DFT results

an optimally tuned hybrid (PBE-based) gives Ca2Ge3O8 (space group C2/m) a tuned short-range Fock exchange fraction α of 28.2 % and a spread of the Wannier function used for tuning of 0.91 Å².

r2SCAN gives vanadium pentoxide (space group P4/n) a ΔEf of -2.48 eV atom⁻¹. In the lab, V2O5 (Pmmn) shows a formation enthalpy of -373 kcal/mol (298 K).

Boltzmann equation in r2SCAN, with Zn's mass set to 24.3 predicts that ZnSeO3 (space group Pnma) (temperature: 300, mass of: Zn, mass: 24.3) has an average lattice thermal conductivity at 300 K (BTE, r2SCAN) with the atomic mass of one element changed of 2.25 W/m·K, a largest eigenvalue of κ_lat (r2SCAN, phonon BTE, T = 300 K, one element's mass altered) of 2.43 W/m·K, a r2SCAN BTE phonon thermal conductivity κph in the direction of poorest heat conduction at 300 K, with one element assigned a different mass of 1.96 W/m·K, a lattice thermal conductivity anisotropy κ_max/κ_min at 300 K with one element's mass changed (BTE, r2SCAN) of 1.24, a mean phonon thermal conductivity of the isotopically pure crystal at 300 K from the Boltzmann transport equation in r2SCAN, with the mass of one element altered of 2.26 W/m·K and a r²SCAN BTE mode-averaged phonon linewidth normalized by frequency at 300 K with mass substitution on one element of 4.76 %.

r2SCAN gives the (2-1-12) surface of BaRu2O6 (space group P-31m) a specific surface energy of 0.80 J/m².

HSE06 gives cubic zirconium oxysulfide a calculated bandgap energy of 3.52 eV.

r2SCAN predicts that Y6IrO12 (space group R-3) has a Λ50 at 300 K (phonon BTE, r2SCAN) of 45.7 nm and a four-phonon scattering rate of heat-carrying phonons normalized to their total rate at 300 K (Boltzmann equation, r2SCAN functional) of 6.8 %.

Boltzmann equation in PET-OMat, on a structure that the potential relaxed and DFT didn't gives alpha-manganese molybdate (temperature: 300) an average phonon linewidth as a percentage of frequency at 300 K from a BTE calculation with a machine learning potential (MLP) of 8.05 %.

r2SCAN gives the (110) surface of Zr4Ru (space group I4/m) a specific surface energy of 1.61 J/m².

r2SCAN gives In6WO12 (space group R-3) a BTE-calculated LTC along the a axis at 300 K using r2SCAN of 3.24 W/m·K, a lattice contribution to the thermal conductivity along b at 300 K (Boltzmann transport, r2SCAN meta-GGA) of 3.24 W/m·K, a lattice thermal conductivity κL in the c direction at 300 K from the phonon BTE with the r2SCAN functional of 4.05 W/m·K, a Λ50 at 300 K (phonon BTE, r2SCAN) of 38.2 nm, an isotope-pure κph at T = 300 K, averaged over directions (BTE, r2SCAN) of 3.51 W/m·K and a four-phonon scattering rate of heat-carrying phonons normalized to their total rate at 300 K (Boltzmann equation, r2SCAN functional) of 6.6 %.

phonons at Γ and the response to a field (r2SCAN+rVV10) predicts that ZnGaAsS (space group R3m) has an AMSET input static dielectric constant ε0 of 10.8 and an effective polar phonon energy of 38 meV.

r2SCAN predicts that the NaAg4Ga2(100) surface (space group P4_2/mnm) has a work function φ of 3.34 eV.

r2SCAN gives AgHg2AlS4 (space group I-4) a calculated bandgap energy of 0.85 eV.